First-principles data

Task: estimate the r2SCAN result for AgO5SiTa (Cc).
Answer: magnetic moment 0.00 μB/atom